Crystal, Space group, Case, measured, Theory, Remark, Result
PtAuAg2(11-20) surface, "R-3m, rhombohedral", d_slab = 8.4 Å, -, optB88-vdW, doubtful, density of electronic states g(E) within roughly 0.2 eV on either side of the Fermi level 0.598 states/eV per atom
AuIn2, Fm-3m, "Ti substituting for In, 1 in 16", -, r2SCAN meta-GGA, -, density of electronic states g(E) within roughly 0.4 eV on either side of the Fermi level 0.388 states/eV per atom
Mn4GaC2As, P-6m2, "(11-20) surface, 7.3 Å film", -, DFT-LDA, -, work function Φ 4.6 eV
Sc2SiTe(10-10) surface, "R-3m, rhombohedral", d_slab = 3.4 Å, -, r²SCAN+SOC, -, theoretical bandgap energy 0.0 eV
Nb2Te, "P4/nmm, tetragonal", "neutral H_i, supercell of 24 atoms, under tellurium-rich conditions", -, DFT-LDA, doubtful: it includes the strain energy of another functional's geometry, ΔEf -0.5 eV
K2HgCl4(010) surface, "C2/m, monoclinic", d_slab = 6.2 Å, -, DFT (PBEsol), -, E_vac − E_CBM 3.4 eV
TeOSe, "P21/m, monoclinic", "P_Se, substituted fraction x = 1/8", -, PET-OMat-S+D3(BJ) (machine-learned potential), -, substitutional energy 1.2 eV
monoclinic As2Se3, "P21/c, monoclinic", "Si_As (site 2 of 2), substituted fraction x = 1/16", undoped As2Se3 (P21/c): band gap = 1.8 eV, HSE06+D3(BJ), -, theoretical maximum gap around the Fermi energy 1.048 eV; theoretical energy gap between occupied and unoccupied states 0.000 eV